Calculated properties

cobalt blue (CoAl2O4), copper substituting for cobalt, substitution level 1/8 | r2SCAN meta-GGA (remark: doubtful: the moment doesn't fit the electron count, so bands are partly filled on this k-mesh) | total magnetization of the cell 2.304 μB | maximum site-projected spin moment 2.470 μB
rhombohedral Mg3ZnSn2O8 in R-3m, #166 | r2SCAN+D3(BJ)-ATM | mean atomic volume 11.2 A^3/atom